r2SCAN on r2SCAN+rVV10 geometries gives a surface Hf atom (bonded to 5 O, and to 2 O of the adsorbate; 0.9 Å below the adsorbate-free surface's top heavy atom; one of 2 alike) beside reacted O3 (split into O2 (on Hf) and O (on Hf and O)) on clean m-HfO2(001) (adsorbed at an areal density of 0.95/nm²) (remark: the surface is metastable, as it has a lower form; other products may be lower) a ground-state q_Bader(Hf) of 2.64 e, a Bader charge of Hf with the core hole (hole charge included) of 2.77 e and a spread of initial-state Hf 4f7/2 binding-energy shifts over like sites (maximum minus minimum) of 0.08 eV.